DFT results

orthorhombic AlMoSi [Fdd2] by DFT (r2SCAN) => energy of formation -0.39 eV/atom
PbTmBiS4 [Pnma] by r2SCAN+rVV10 => energy of formation -1.23 eV/atom
tetragonal Cl7Cs2Cu [I4/mmm] by r2SCAN+rVV10 => energy of formation -1.31 eV/atom
orthorhombic AgAlGe [Ama2] by DFT (r2SCAN) => energy of formation 0.27 eV/atom
hexagonal BaSi3 [P6_3/mmc] by r2SCAN+rVV10 => energy of formation -0.26 eV/atom
monoclinic O5Pb2W [Cc] by DFT (r2SCAN) => energy of formation -1.86 eV/atom
orthorhombic H7IrSr [Cmcm] by r2SCAN+rVV10 => energy of formation -0.44 eV/atom
triclinic F6LuNa3 [P-1] by DFT (r2SCAN) => energy of formation -3.52 eV/atom
NaSnSb [P63mc] by r2SCAN+rVV10 => energy of formation -0.26 eV/atom
KLiCdSe2 [P3m1] by r2SCAN+rVV10 => energy of formation -1.19 eV/atom
cubic Br4RbTl3 [Pm-3m] by DFT (r2SCAN) => energy of formation -1.23 eV/atom
monoclinic AlBeRe3Si4 [C2] by DFT (r2SCAN) => energy of formation -0.40 eV/atom
LuCuTeSe [P3m1] by DFT (r2SCAN) => energy of formation -1.16 eV/atom
KTaTe3 [P63/mmc] by r2SCAN+rVV10 => energy of formation -0.64 eV/atom
monoclinic Br5LaSr [P2_1/m] by r2SCAN+rVV10 => energy of formation -2.27 eV/atom
orthorhombic Li2O2Pb [Fdd2] by hybrid DFT (HSE06) => energy of formation -1.40 eV/atom
tetragonal F5SbTl2 [P4mm] by vdW-DF-cx => energy of formation -2.01 eV/atom
LiRh2Zn [Fm-3m] by DFT (r2SCAN) => energy of formation -0.20 eV/atom
hexagonal NaSn2 [P6/mmm] by DFT (r2SCAN) => energy of formation -0.15 eV/atom; vs measured: NaSn2 (phase not stated): formation enthalpy = -20 kcal/mol (298 K)
triclinic Bi2F8O4Pb5 [P-1] by r2SCAN+rVV10 => energy of formation -2.05 eV/atom
monoclinic ClO3P [P2_1] by r2SCAN+rVV10 => energy of formation -1.43 eV/atom
LaNiO3 [R-3c] by r2SCAN+U => energy of formation -2.48 eV/atom
orthorhombic BeO [Pbca] by DFT (r2SCAN) => energy of formation -2.96 eV/atom; vs measured: BeO (bromellite, P63mc): formation enthalpy = -145.7 kcal/mol
hexagonal NbPbSe2 [P6_3/mmc] by r2SCAN+rVV10 => energy of formation -0.84 eV/atom
trigonal Al2Br2GaSe3 [P-3m1] by r2SCAN+D4 => energy of formation -1.01 eV/atom
monoclinic Ba2HI2N [P2_1/c] by r2SCAN+rVV10 => energy of formation -1.50 eV/atom
cubic H8LuNb3 [Pm-3m] by DFT-PBE => energy of formation -0.31 eV/atom
trigonal Al2Ge2Mg [P-3m1] by DFT (r2SCAN) => energy of formation -0.14 eV/atom
triclinic RbS2Sb [P-1] by DFT (r2SCAN) => energy of formation -0.86 eV/atom
tetragonal AlSi7Ti4 [I-4m2] by DFT (r2SCAN) => energy of formation -0.56 eV/atom
tetragonal AuI [I4_1/amd] by r2SCAN+rVV10 => energy of formation 0.02 eV/atom; vs measured: AuI (P42/ncm): formation enthalpy = 0 eV/atom (298 K)
ScNbAs2 [I41/amd] by DFT (r2SCAN) => energy of formation -0.97 eV/atom